{"formula": "amorphous SiO2 with 4.1 OH per 100 Å² of surface", "case": "tricarbonyl(cycloheptatriene)molybdenum adsorbed on a full inhibitor layer of acetic acid (bound by AcOH + OH* → C2H3O2* + H2O; 3.4 per nm²), 1.45 nm² cell", "xc": "transition-state theory on rev-vdW-DF2//r²SCAN+rVV10", "remark": "not checked against measurements; one patch of a glass that a learned potential made; the slab has a lower form; with estimated vibrations", "kB T² d ln k_des/dT for molecular desorption at 250 °C [eV]": 0.52, "log10 of the molecular desorption rate constant in s⁻¹ at 150 °C": 11.7, "log10 of the molecular desorption rate constant in s⁻¹ at 250 °C": 12.9}